With r2SCAN+rVV10//rev-vdW-DF2, we obtain for the dissociation of adsorbed (CH$_{3}$)$_{3}$CNH$_{2}$ into adsorbed CH$_{3}$C(CH$_{2}$)(CH$_{3}$)NH$_{2}$ and H on NH-precovered Ru(0001) (7.9 NH per nm²) (1.02 nm² cell) (remark: the same calculation in rev-vdW-DF2 missed its lab check on clean surfaces' barriers) a transition-state destabilisation relative to the clean surface, both energies referenced to the gas (positive = less stable) of 0.77 eV. With ωB97M-V/SMD//B3LYP-D4, we obtain for HF$_{2}$⁻-mediated Zr–O bond cleavage in the ZrF$_{3}$-OSi(OH)$_{3}$ cluster model of zirconium silicate in aqueous solution (3 further explicit waters, etchant at 1 mol/L, an alternative to the lowest path found, a path on which the metal first binds the new group) (remark: this method missed its lab check; the metal has fewer neighbors than in many solids, so may react far more easily than its film; the metal may hold too few waters; ωB97M-V's barriers on metals are below measured ones; forms with a further bridge, which can be much lower, were left out) a Gibbs free energy barrier at 25 °C (largest rise from the reactants or any preceding minimum) of 36.2 kJ/mol.